orthorhombic RuCoNi3Al5 in Amm2, orthorhombic, -1.5% [010] uniaxial strain | PBE | longest Ni–X distance (X = first-shell neighbor): 2.999 Å | mean ε_trans: 0.428 %
orthorhombic PtNiSi2 in Pmc21, orthorhombic, -3.6% [010] uniaxial strain | PBEsol | longest Ni–X distance (X = first-shell neighbor): 2.760 Å | mean ε_trans: 1.256 %
monoclinic IrPt2Ni5Si8 in Pm, monoclinic, (001) plane strained biaxially by -1.2% | PBEsol | longest Ni–X distance (X = first-shell neighbor): 2.761 Å | lattice strain perpendicular to the (001) planes: 0.863 %
orthorhombic Ni2InSb in Immm, orthorhombic, pressure: 8 GPa | PBE | longest Ni–X distance (X = first-shell neighbor): 3.137 Å | volumetric strain: -6.461 %
monoclinic Fe5CoNi4 in P2/m, monoclinic, (001) plane strained biaxially by +1% | PBEsol | longest Ni–X distance (X = first-shell neighbor): 2.512 Å | lattice strain perpendicular to the (001) planes: -0.509 %
Co2PtNi in Cmmm, -1.5% uniaxial strain along [001] | PBEsol | longest Ni–X distance (X = first-shell neighbor): 2.554 Å | mean ε_trans: 0.382 %
orthorhombic Fe4Ni in Fmmm, orthorhombic, (001) plane strained biaxially by -1% | LDA | longest Ni–X distance (X = first-shell neighbor): 2.379 Å | lattice strain perpendicular to the (001) planes: 0.815 %
orthorhombic Ag5NiSn2 in Pmm2, orthorhombic, -1% [100] uniaxial strain | LDA | longest Ni–X distance (X = first-shell neighbor): 2.963 Å | mean ε_trans: 0.388 %
orthorhombic La2Ni5Cu5 in Amm2, orthorhombic, (001) plane strained biaxially by -4.5% | PBE | longest Ni–X distance (X = first-shell neighbor): 3.164 Å | lattice strain perpendicular to the (001) planes: 5.067 %
orthorhombic FePtPdNi in Pmmm, orthorhombic | PBE | longest Ni–X distance (X = first-shell neighbor): 2.726 Å
orthorhombic CoNiGe2 in Pmc21, orthorhombic, (100) plane strained biaxially by +2% | PBE | longest Ni–X distance (X = first-shell neighbor): 2.893 Å | lattice strain perpendicular to the (100) planes: -3.224 %
B31 NiSi, pressure: 4.5 GPa | PBEsol | longest Ni–X distance (X = first-shell neighbor): 2.633 Å | volumetric strain: -2.338 %